Calculated properties

DFT-PBEsol predicts that a neutral missing sulfur atom in hexagonal Zr2N2S (space group P63/mmc, No. 194) (30-atom cell) (remark: doubtful) has a total magnetic moment per cell of 0.315 μB and a maximum spin magnetic moment on a single atom of 0.012 μB.
DFT-r2SCAN predicts that orthorhombic Sc3AlGaN5 (space group Cmcm, No. 63) has a volume of 11 Å³ per atom.
DFT-r2SCAN gives the (110) surface of CaBrCl (space group P2/m) (3.5 Å film) a ⟨dNN⟩ of 2.724 Å, a vertical distance between the film's topmost and bottommost nuclei of 1.846 Å and a minimum atomic pair distance r_min of 2.661 Å.
SevenNet-0 (machine-learned potential) gives a neutral N interstitial in ZnGeN2 (space group R3m) (28-atom cell, from the pure elements) a formation enthalpy of 2.4 eV.
DFT-PBE predicts that Ca substituting for La (site 1 of 3) in Cs3La3Si2I4 (space group Cc) (1 in 6) has a lattice parameter a of 10.17 Å, a lattice parameter b of 14.62 Å, a unit-cell parameter c of 15.59 Å, an average bond length at the dopant site (2 nearest neighbors) of 3.032 Å and a change in average atomic volume of -0.145 %.
LAK gives a neutral missing selenium atom in tetragonal ThGeSe (space group I4/mmm, No. 139) (30-atom cell) (remark: doubtful) an electronic density of states near the Fermi level (within about 0.4 eV) of 0.247 states/eV per atom.
RPBE gives a (101)-oriented surface of tetrataenite (NiFe) (12.1 Å film) a magnetic moment per atom of 1.7 Bohr magnetons per atom.
DFT-PBEsol gives a (11-20)-oriented surface of trigonal InGaAs2 (space group P3m1, No. 156) (10.4 Å film) an EA of 4.1 eV.
PET-OMat-S (machine-learned potential) gives a (10-10)-oriented surface of hexagonal AlVC2 (space group P63mc, No. 186) (8.6 Å film) a surface energy of 1.7 J/m².
MACE-MPA-0 (machine-learned potential) predicts that rhombohedral Ga2CO (space group R3m, No. 160) has a G_VRH of 55.94 GPa, a Young's modulus E in the Hill approximation of 145.6 GPa, a C11 of 208.6 GPa, a C12 of 90.22 GPa, a C13 of 71.33 GPa and a C33 of 217.0 GPa.
DFT-r2SCAN gives a (11-20)-oriented surface of rhombohedral IrPd (space group R-3m, No. 166) (9.5 Å film) a WF of 4.9 eV.
When SnO (P4/nmm) is measured, the formation enthalpy is -68.4 kcal/mol (single crystal, 298 K). DFT-PBEsol gives alpha-SnO (space group P4/nmm) (remark: doubtful: it includes the strain energy of another functional's geometry) a heat of formation of -1.3 eV atom⁻¹.